Calculated properties

With r2SCAN, we obtain for monoclinic Pb$_4$STe$_3$ in C2/m, no. 12 a calculated band gap of 1.00 eV.

With LDA, we obtain for trigonal Cr$_2$Fe in P-3m1, no. 164 (at a pressure of 2.5 GPa) a calculated band gap of 0.00 eV.